Calculated properties

1. tetragonal ZrFePt₆ intermetallic (P4/mmm): r²SCAN average Zr Bader charge 1.95 e, average Fe Bader charge 1.05 e, average Pt Bader charge -0.50 e
2. cubic ZrCo₄Ni intermetallic (F4̄3m): r²SCAN average Zr Bader charge 1.59 e, average Co Bader charge -0.33 e, average Ni Bader charge -0.25 e
3. monoclinic RbC₂N₃ (P2₁/c): r²SCAN average Rb Bader charge 0.88 e, average C Bader charge 1.66 e, average N Bader charge -1.40 e
4. C11H13ClN2O (P-1): r2SCAN+rVV10 average C Bader charge 0.16 e, average H Bader charge 0.15 e, average O Bader charge -1.24 e, average N Bader charge -0.86 e, average Cl Bader charge -0.75 e